DFT results

1. bare (1̄11) surface of monoclinic ZrO₂, surface Zr atom (bonded to 6 O and H, and to C of the adsorbate; 1.5 Å below the adsorbate-free surface's top heavy atom) beside intact adsorbed Hf(NEtMe)4, coverage 0.75 per nm²: HSE06 ΔSCF on r2SCAN+rVV10 geometries (remark: its lab check passed, but had no case like this; its calibration, in a metal, may not carry over; less sure, as electrons probably drifted into a level that the hole pulls down; less sure for a transition metal in a compound) binding energy E_b of the zirconium 3d5/2 level with respect to the vacuum level of the surface without adsorbates (calibrated to one measured line) 186.72 eV
2. dried a-SiO₂ with strained, exposed Si atoms and 1.4 free OH groups per nm², Zr atom (bonded to 4 Cl, and to O of the surface) of intact adsorbed ZrCl4, coverage 0.69 per nm²: PBEsol ΔSCF on r2SCAN+rVV10 geometries (remark: its lab check passed, but had no case like this; one small patch, and a learned potential made the glass; the surface is metastable, as it has a lower form; its calibration, in a metal, may not carry over; at best metastable, as a reacted form is lower; less sure for a transition metal in a compound) binding energy E_b of the zirconium 3d5/2 level with respect to the vacuum level of the surface without adsorbates (calibrated to one measured line) 187.86 eV
3. bare Ir(111), Zr atom (bonded to 3 N and 5 C) of intact adsorbed ZrCp(NMe2)3, coverage 0.98 per nm²: RPBE ΔSCF on r2SCAN+rVV10 geometries (remark: its lab check passed, but had no case like this; its calibration, in a metal, may not carry over; at best metastable, as a reacted form is lower; less sure for a transition metal in a compound) Zr 3d5/2 core-level binding energy (CLBE, Fermi-level reference, aligned to one measured peak) 180.51 eV
4. (1̄11)-oriented monoclinic HfO₂ after surface hydroxylation (2.3 × 10¹⁴ terminal and 2.3 × 10¹⁴ bridging OH groups/cm²), Zr atom (bonded to 4 N, and to 2 O of the surface) of intact adsorbed Zr(NMe2)4, coverage 0.76 per nm²: HSE06 ΔSCF on r2SCAN+rVV10 geometries (remark: its lab check passed, but had no case like this; its calibration, in a metal, may not carry over; at best metastable, as a reacted form is lower; less sure for a transition metal in a compound) binding energy E_b of the zirconium 3d5/2 level with respect to the vacuum level of the surface without adsorbates (calibrated to one measured line) 186.07 eV